crystal  symmetry  theory  theoretical band gap [eV]
BiCu4O4  P1, #1  r²SCAN+rVV10  0.1